Computed values

the reaction H2O* → OH* + H* on Mo/N-terminated β-Mo2N(001)
functional: harmonic transition-state theory on RPBE//rev-vdW-DF2
log10 of the forward rate constant in s⁻¹ at 200 °C: 7.6
log10 of the forward rate constant in s⁻¹ at 300 °C: 8.4
log10 of the forward rate constant in s⁻¹ at 400 °C: 9.1
log₁₀(k_−1/s⁻¹), reverse step, per site with θ = 1 for each reacting adsorbate, T = 300 °C: 3.8
log10 of the reactive sticking coefficient at 300 °C: -4.3

reaction CoCp(CO)* → Co(Cp)* + CO* on Co/Si-terminated CoSi2(110)
functional: harmonic transition-state theory on RPBE//rev-vdW-DF2
log10 of the forward rate constant in s⁻¹ at 200 °C: 6.3
log10 of the forward rate constant in s⁻¹ at 300 °C: 7.5
log10 of the forward rate constant in s⁻¹ at 400 °C: 8.2
log₁₀(k_−1/s⁻¹), reverse step, per site with θ = 1 for each reacting adsorbate, T = 300 °C: 5.3

reaction C2H4* + O* → CH2CH* + OH* on the Ru(10-15) surface
functional: harmonic transition-state theory on RPBE//rev-vdW-DF2
log10 of the forward rate constant in site⁻¹ s⁻¹ at 200 °C and unit coverages: -3.5
log10 of the forward rate constant in site⁻¹ s⁻¹ at 300 °C and unit coverages: -0.5
log10 of the forward rate constant in site⁻¹ s⁻¹ at 400 °C and unit coverages: 1.5
log₁₀(k_−1/s⁻¹), reverse step, per site with θ = 1 for each reacting adsorbate, T = 300 °C: 4.3

elementary step CHCHCHC(CH)CHC* + * → CCHCHC(CH)CHC* + H* on Rh(111)
functional: harmonic transition-state theory on r2SCAN+rVV10//rev-vdW-DF2
remark: the same calculation in rev-vdW-DF2 missed its lab check on barriers; the slab's lower magnetic state isn't used
log10 of the forward rate constant in s⁻¹ at 200 °C: 10.0
log10 of the forward rate constant in s⁻¹ at 300 °C: 10.6
log10 of the forward rate constant in s⁻¹ at 400 °C: 11.0
log₁₀(k_−1/s⁻¹), reverse step, per site with θ = 1 for each reacting adsorbate, T = 300 °C: 7.8